Calculated properties

DFT (PBEsol) gives InGa6As5Sb2 [Imm2] (+2% biaxial strain in the (001) plane, other dimensions held) a total energy per atom referenced to zero strain of 8.193 meV/atom and an avg. in-plane stress (+ = tension) of 2.505 GPa.
DFT (PBEsol) gives In<sub>2</sub>Al<sub>5</sub>As<sub>4</sub>P<sub>3</sub> [R3m, rhombohedral] (under biaxial strain of +0.5% in the (0001) plane) a total energy per atom referenced to zero strain of 0.552 meV/atom and an avg. in-plane stress (+ = tension) of 0.758 GPa.
DFT (PBEsol) gives CdSiN<sub>2</sub> [I-42d, tetragonal] (under biaxial strain of +2.4% in the (001) plane, other dimensions fixed) a total energy per atom referenced to zero strain of 16.55 meV/atom and an avg. in-plane stress (+ = tension) of 9.056 GPa.
r²SCAN+rVV10 predicts that Pb3SnSTe3 [R3m] (+1% uniaxial strain along [0001]) has a total energy per atom referenced to zero strain of 0.426 meV/atom and a σ (uniaxial, tension positive) of 0.387 GPa.
r2SCAN meta-GGA gives GaAlN<sub>2</sub> [P4/nmm, tetragonal] (under biaxial strain of +1.6% in the (001) plane, other dimensions fixed) a total energy per atom referenced to zero strain of 8.074 meV/atom and an avg. in-plane stress (+ = tension) of 8.856 GPa.
PET-OMat-S+D3(BJ) (machine-learned potential) predicts that rhombohedral perovskite potassium metaniobate (under biaxial strain of +2.4% in the (11-20) plane, other dimensions fixed) has a total energy per atom referenced to zero strain of 11.26 meV/atom and an avg. in-plane stress (+ = tension) of 5.166 GPa.
revTPSS gives Sn<sub>2</sub>GeSi [P-4m2, tetragonal] (under biaxial strain of -1% in the (001) plane) a total energy per atom referenced to zero strain of 1.631 meV/atom and an avg. in-plane stress (+ = tension) of -0.959 GPa.
r²SCAN+D3(BJ)-ATM gives 4H-SnS2 [P63mc] (+2.25% shear strain between [1-100] and [11-20]) a total energy per atom referenced to zero strain of 1.815 meV/atom and a shear stress σ<sub>s</sub> of 1.111 GPa.
r2SCAN meta-GGA predicts that MgSnP2O8 [C2/m] (-1.5% biaxial strain in the (100) plane) has a total energy per atom referenced to zero strain of 3.782 meV/atom and an avg. in-plane stress (+ = tension) of -3.651 GPa.
rVV10 predicts that hafnium trisulphide [P2<sub>1</sub>/m, monoclinic] (uniaxial strain ε = +4.5% along [010]) has a total energy per atom referenced to zero strain of 17.06 meV/atom and a σ (uniaxial, tension positive) of 5.650 GPa.
DFT (PBEsol) predicts that CdZnSnSe<sub>4</sub> [I-4, tetragonal] (under biaxial strain of +1% in the (001) plane) has a total energy per atom referenced to zero strain of 0.712 meV/atom and an avg. in-plane stress (+ = tension) of 0.425 GPa.
DFT-LDA gives Mg<sub>2</sub>SeTe [P4/mmm, tetragonal] ([100], [001] shear strain component = +3.38%) a total energy per atom referenced to zero strain of 2.932 meV/atom and a shear stress σ<sub>s</sub> of 1.239 GPa.
r2SCAN meta-GGA gives CaSiTeO<sub>6</sub> [P-6c2, hexagonal] (uniaxial strain ε = +1.5% along [0001]) a total energy per atom referenced to zero strain of 1.273 meV/atom and a σ (uniaxial, tension positive) of 2.271 GPa.
MACE-MPA-0 (machine-learned potential) gives Si<sub>2</sub>Ge<sub>3</sub>C [Imm2, orthorhombic] (under biaxial strain of -0.5% in the (001) plane) a total energy per atom referenced to zero strain of 0.249 meV/atom and an avg. in-plane stress (+ = tension) of -0.458 GPa.
MS2 predicts that RbScTe<sub>2</sub> [P6<sub>3</sub>/mmc, hexagonal] (under biaxial strain of +1.6% in the (0001) plane, other dimensions fixed) has a total energy per atom referenced to zero strain of 3.439 meV/atom and an avg. in-plane stress (+ = tension) of 1.129 GPa.
PET-OMat-S+D3(BJ) (machine-learned potential) gives coesite (silicon(IV) oxide) (under biaxial strain of -1% in the (010) plane) a total energy per atom referenced to zero strain of 1.682 meV/atom and an avg. in-plane stress (+ = tension) of -2.361 GPa.
DFT (PBEsol) gives Ba<sub>2</sub>Y<sub>2</sub>O<sub>5</sub> [C2/m, monoclinic] ([100] axis strained by -4.5%, remaining dimensions unchanged) a total energy per atom referenced to zero strain of 18.62 meV/atom and a σ (uniaxial, tension positive) of -8.059 GPa.
OFR2 gives Al4P3As [R3m] (-0.5% biaxial strain in the (0001) plane) a total energy per atom referenced to zero strain of 0.697 meV/atom and an avg. in-plane stress (+ = tension) of -0.939 GPa.
SevenNet-0 (machine-learned potential) gives LaLiSTe [R-3m] (+1.5% biaxial strain in the (10-10) plane) a total energy per atom referenced to zero strain of 2.208 meV/atom and an avg. in-plane stress (+ = tension) of 0.837 GPa.
r2SCAN meta-GGA predicts that Rb<sub>2</sub>TlInO<sub>4</sub> [P2/m, monoclinic] (under biaxial strain of +2% in the (010) plane) has a total energy per atom referenced to zero strain of 6.134 meV/atom and an avg. in-plane stress (+ = tension) of 2.963 GPa.
SevenNet-0 (machine-learned potential) predicts that TiNbO<sub>4</sub> [I-4m2, tetragonal] (uniaxial strain ε = +1% along [001]) has a total energy per atom referenced to zero strain of 0.312 meV/atom and a σ (uniaxial, tension positive) of 0.811 GPa.
DFT (PBEsol) gives Cs3RbLi2P2 [Pm, monoclinic] ([100] axis strained uniaxially by +1.5%) a total energy per atom referenced to zero strain of 0.183 meV/atom and a σ (uniaxial, tension positive) of 0.112 GPa.
HSE06 hybrid DFT gives corundum V2O3 [R-3c] (-1% biaxial strain in the (10-10) plane) (remark: doubtful) a total energy per atom referenced to zero strain of 2.194 meV/atom and an avg. in-plane stress (+ = tension) of -3.422 GPa.
r²SCAN+rVV10 predicts that CaMg<sub>5</sub>Se<sub>6</sub> [C2/m, monoclinic] (under biaxial strain of -0.5% in the (100) plane) has a total energy per atom referenced to zero strain of 0.458 meV/atom and an avg. in-plane stress (+ = tension) of -0.698 GPa.